Simulation summary

## MnTcSi14N32 [P-1]
DFT (r2SCAN) results
magnetic moment per atom: 0.00 μB/atom

## zinc tin phosphide [P-42c]
DFT (r2SCAN) results
magnetic moment per atom: 0.00 μB/atom

## Ca7Al4Ge6 [Cmmm]
DFT-PBEsol results
magnetic moment per atom: 0.00 μB/atom

## CaBe2Te2 [R-3m]
r2SCAN+rVV10 results
magnetic moment per atom: 0.00 μB/atom

## Ba5Sb2O2 [Amm2]
DFT (r2SCAN) results
magnetic moment per atom: 0.00 μB/atom

## SnMo3O8 [P3m1]
hybrid DFT (HSE06) results
magnetic moment per atom: 0.00 μB/atom

## TlSbO2 [Pbcm]
r2SCAN+rVV10 results
magnetic moment per atom: 0.00 μB/atom

## Mn5CdSb3 [P4/nmm]
DFT (r2SCAN) results
remark: the magnetic order is undecided
magnetic moment per atom: 0.24 μB/atom

## Hf4P2N3 [R-3m]
DFT (r2SCAN) results
magnetic moment per atom: 0.00 μB/atom

## CaTi4SiN3 [P4/nmm]
DFT (r2SCAN) results
remark: the magnetic order is undecided
magnetic moment per atom: 0.00 μB/atom

## ordered Hf0.5Zr0.5F4 [C2]
DFT (r2SCAN) results
magnetic moment per atom: 0.00 μB/atom

## K3Mg2F7 [I4/mmm]
r2SCAN+rVV10 results
magnetic moment per atom: 0.00 μB/atom